* SnHfS₄ (Imma, #74), Al_Hf, 1 out of 4: MACE-MPA-0 (machine-learned potential) substitution energy E_sub 2.6 eV
* Cu3Au-type Cu₃Pd, Bi_Cu, 1 out of 24: r2SCAN meta-GGA substitution energy E_sub 0.6 eV
* AlB₂ (P6/mmm, #191), F_B, 1 out of 36: PBEsol+D3(BJ) (remark: doubtful: it includes the strain energy of another functional's geometry) substitution energy E_sub 1.6 eV
* Ni₃Mo (P6₃/mmc, #194), W_Mo, 1 out of 6: HSE06 hybrid DFT substitution energy E_sub -0.1 eV
* Al₃Ga₂ScN₆ (P3m1, #156), O_N (site 4 of 6), 1 out of 18: HSE06 hybrid DFT substitution energy E_sub -0.5 eV
* InPd₉Nb₂ (P4/mmm, #123), Cd_Pd (site 4 of 4), 1 out of 18: OFR2 (remark: doubtful: it includes the strain energy of another functional's geometry) substitution energy E_sub 1.3 eV
* Sn₂Ge₅ (Cm, #8), P_Ge (site 3 of 10), 1 out of 30: GGA-PBEsol (remark: doubtful) substitution energy E_sub 0.1 eV
* Cd₄Mg₂Se₃Te₃ (Cm, #8), In_Mg (next to 3 Se and 1 Te), 1 out of 6: r2SCAN+D3(BJ) (remark: doubtful: it includes the strain energy of another functional's geometry) substitution energy E_sub 2.2 eV
* MgCdSSe (P4/mmm), Au substituting for Mg, 1 in 8: GGA-PBEsol substitution energy E_sub 3.7 eV
* Zn₄Sr₂GeSi₃ (P-4m2, #115), In_Si (4-fold site), 1 out of 12: PET-OMat-S (machine-learned potential) substitution energy E_sub -0.2 eV
* AuF₂ (Cmce, #64), Zn_Au, 1 out of 8: vdW-DF substitution energy E_sub -4.2 eV
* SnCuHf (I4/mmm, #139), Bi_Sn, 1 out of 10: OFR2 (remark: doubtful: it includes the strain energy of another functional's geometry) substitution energy E_sub 0.7 eV